DFT results

vacant O site in amorphous In–W–Zn oxide (In:W:Zn = 3:1:2), site mean
functional: HISS
remark: a learned potential made the glass; not checked against measurements
minimum activation energy for a single vacancy jump, charge state +2: 0.75 eV

interstitial H in amorphous In-Sn oxide (In:Sn = 9:1), mean over sites
functional: r²SCAN
remark: a learned potential made the glass; not checked against measurements
lowest one-hop O–O proton transfer barrier, q = +1: 0.57 eV

interstitial fluorine in amorphous indium gallium zinc oxide (In:Ga:Zn = 5:1:3), site mean
functional: HSE06 (relaxed in HSE06)
remark: a learned potential made the glass; not checked against measurements; a lower hop is often missed; one hop doesn't show how mobile it is
lowest F hopping barrier, q = -1: 0.97 eV

O interstitial in amorphous InGaZnO₄ (cooling rate 270 K/ps), site mean
functional: HSE
remark: a learned potential made the glass; not checked against measurements; it may sooner change its charge at most sites; a lower hop is often missed
lowest single-hop barrier (charge 0, the O-O bond passes to another pair of O): 1.43 eV

an O vacancy in amorphous In-Sn oxide (In:Sn = 1:1), mean over 3 sites with 2 In + 2 Sn around the O site
functional: HSE
remark: a learned potential made the glass; not checked against measurements
minimum activation energy for a single vacancy jump, charge state +2: 0.47 eV

interstitial hydrogen in amorphous indium gallium magnesium oxide (In:Ga:Mg = 1:1:1), local coordination 2 In, mean of 4 sites
functional: HSE
remark: a learned potential made the glass; not checked against measurements; in r2SCAN it would probably ionise first at some sites
minimum one-step diffusion barrier for H hopping between metal neighbors in the -1 charge state: 0.88 eV

interstitial hydrogen in amorphous indium tin oxide (In:Sn = 5:1), site mean
functional: r²SCAN
remark: a learned potential made the glass; not checked against measurements
lowest one-hop O–O proton transfer barrier, q = +1: 0.61 eV

molecular H₂ trapped interstitially in an amorphous In/Ga/Zn oxide, In:Ga:Zn = 4:2:3, void-adjacent site average
functional: r²SCAN
remark: a learned potential made the glass; not checked against measurements
lowest activation barrier ΔE‡ for single-step H₂ migration (charge 0): 1.33 eV

H at an O vacancy site in amorphous Sn Zn oxide with Sn and Zn in the atomic ratio 2:1, site mean
functional: HSE
remark: a learned potential made the glass; not checked against measurements
minimum one-step diffusion barrier for H hopping between metal neighbors in the +1 charge state: 1.92 eV

interstitial hydrogen in amorphous indium aluminum oxide (In:Al = 2:1), site mean
functional: r²SCAN
remark: a learned potential made the glass; not checked against measurements
lowest one-hop O–O proton transfer barrier, q = +1: 0.70 eV

an interstitial N2 molecule in amorphous In-Ga oxide (In:Ga = 2:1), mean over sites beside voids
functional: DD-PBE0
remark: a learned potential made the glass; not checked against measurements; a lower hop is often missed; one hop doesn't show how mobile it is
lowest activation barrier ΔE‡ for single-step N₂ migration (charge 0): 2.18 eV

interstitial hydrogen in amorphous indium silicon oxide (In:Si = 14:1), site mean
functional: HISS
remark: a learned potential made the glass; not checked against measurements
lowest one-hop O–O proton transfer barrier, q = +1: 0.72 eV

interstitial molecular N₂ in amorphous Ga₂O₃, void-adjacent site average
functional: HSE06 (relaxed in HSE06)
remark: a learned potential made the glass; not checked against measurements; a lower hop is often missed; one hop doesn't show how mobile it is
lowest activation barrier ΔE‡ for single-step N₂ migration (charge 0): 2.92 eV

interstitial fluorine in amorphous indium gallium zinc oxide (In:Ga:Zn = 2:3:1), site mean
functional: DD-PBE0
remark: a learned potential made the glass; not checked against measurements; a lower hop is often missed; one hop doesn't show how mobile it is
lowest F hopping barrier, q = -1: 1.09 eV

interstitial hydrogen in amorphous indium magnesium oxide (In:Mg = 5:1), site mean
functional: DD-PBE0
remark: a learned potential made the glass; not checked against measurements
lowest one-hop O–O proton transfer barrier, q = +1: 0.63 eV

interstitial molecular N₂ in amorphous In₂O₃, void-adjacent site average
functional: DD-PBE0
remark: a learned potential made the glass; not checked against measurements; a lower hop is often missed; one hop doesn't show how mobile it is; the sites that gave a value needn't be typical
lowest activation barrier ΔE‡ for single-step N₂ migration (charge 0): 1.49 eV

interstitial hydrogen in amorphous indium zinc oxide (In:Zn = 5:1), local coordination 2 In, mean of 12 sites
functional: HSE
remark: a learned potential made the glass; not checked against measurements; in r2SCAN it would probably ionise first at some sites; a larger cell would probably lower r2SCAN's barrier at some sites
minimum one-step diffusion barrier for H hopping between metal neighbors in the -1 charge state: 0.88 eV

Cl_O in amorphous In-Ga-Zn-O (In:Ga:Zn = 3:2:1), site mean
functional: r²SCAN
remark: a learned potential made the glass; not checked against measurements; a lower hop is often missed; one hop doesn't show how mobile it is; the sites that gave a value needn't be typical
lowest Cl hopping barrier, q = +1: 1.72 eV

interstitial hydrogen in amorphous indium gallium zinc oxide (In:Ga:Zn = 2:1:2), mean over 4 sites with 2 In around the hydroxyl's O
functional: HSE
remark: a learned potential made the glass; not checked against measurements
lowest one-hop O–O proton transfer barrier, q = +1: 0.97 eV

vacant O site in amorphous In–Sn–Zn oxide (In:Sn:Zn = 4:1:1), site mean
functional: HISS
remark: a learned potential made the glass; not checked against measurements
minimum activation energy for a single vacancy jump, charge state +2: 0.69 eV

interstitial fluorine in amorphous indium gallium zinc oxide (In:Ga:Zn = 3:1:2), site mean
functional: HSE
remark: a learned potential made the glass; not checked against measurements; a lower hop is often missed; one hop doesn't show how mobile it is
lowest F hopping barrier, q = -1: 1.03 eV

interstitial F in amorphous In-Zn oxide (In:Zn = 1:5), mean over sites
functional: HSE
remark: a learned potential made the glass; not checked against measurements; a lower hop is often missed; one hop doesn't show how mobile it is
lowest F hopping barrier, q = -1: 0.97 eV

interstitial hydrogen in amorphous indium tin zinc oxide (In:Sn:Zn = 1:1:1), average of 3 sites, each surrounded by 1 In + 1 Zn
functional: HSE
remark: a learned potential made the glass; not checked against measurements; in r2SCAN it would probably ionise first at some sites; a larger cell would probably lower r2SCAN's barrier at some sites
minimum one-step diffusion barrier for H hopping between metal neighbors in the -1 charge state: 1.67 eV

interstitial hydrogen in amorphous indium hafnium zinc oxide (In:Hf:Zn = 3:1:2), site mean
functional: r²SCAN
remark: a learned potential made the glass; not checked against measurements; in r2SCAN it would probably ionise first at some sites
minimum one-step diffusion barrier for H hopping between metal neighbors in the -1 charge state: 0.95 eV
Ea,min of the single hop from H on metal to hydroxyl, q = -1: 1.05 eV